Simulation summary

hybrid DFT (HSE06) gives Zn<sub>5</sub>S<sub>2</sub>SeTe<sub>2</sub> [R3m] (+1% uniaxial deformation along [1-100]) an a of 4.111 Å, a c of 49.96 Å, a crystal density of 4.975 g/cm³, a mean NN distance of 2.455 Å, a shortest Te nearest-neighbour distance of 2.583 Å and a distance from Te to its farthest first-shell neighbor of 2.658 Å.